Simulation summary

At the r2SCAN meta-GGA level, CaLa5Zn4 (P4/mmm) shows a resistivity–mean free path product along the worst axis of 155 ×10⁻¹⁶ Ω m² and a current spin polarisation P of 0.0 %.
According to r2SCAN meta-GGA, BaRuIn₂Ga (P4/mmm) has a resistivity–mean free path product along the worst axis of 27.3 ×10⁻¹⁶ Ω m².
According to r2SCAN meta-GGA, Sc₆Au₅Zn (Cmmm) has a resistivity–mean free path product along the worst axis of 19.3 ×10⁻¹⁶ Ω m².
At the r2SCAN meta-GGA level, SrRu₂Ga₃ (Cmcm) shows a resistivity–mean free path product along the worst axis of 33.0 ×10⁻¹⁶ Ω m².